Computed values

When BF<sub>3</sub>* → BF<sub>2</sub>* + F* on Mo(321) is calculated with harmonic transition-state theory on r²SCAN+rVV10//rev-vdW-DF2 (remark: the same calculation in rev-vdW-DF2 missed its lab check on barriers), the 200 °C forward rate constant, log10(k/s⁻¹) is 10.5, the 300 °C forward rate constant, log10(k/s⁻¹) is 10.9, the 400 °C forward rate constant, log10(k/s⁻¹) is 11.2, the log₁₀(k_−1/s⁻¹), reverse step, per site with θ = 1 for each reacting adsorbate, T = 300 °C is 5.1 and the common logarithm of the reaction probability per molecule striking the surface from the gas at 300 °C is 0.0.

We ran harmonic transition-state theory on optB88-vdW//rev-vdW-DF2 on the reaction O2* → 2 O* on Ru(0001) precovered with 11.8 O per nm² (1.02 nm² cell) (remark: the same calculation in rev-vdW-DF2 missed its lab check on clean surfaces' barriers) and found that its 200 °C forward rate constant, log10(k/s⁻¹) is 11.7, its 300 °C forward rate constant, log10(k/s⁻¹) is 11.9, its 400 °C forward rate constant, log10(k/s⁻¹) is 12.1 and its log₁₀(k_−1/s⁻¹), reverse step, per site with θ = 1 for each reacting adsorbate, T = 300 °C is -10.7.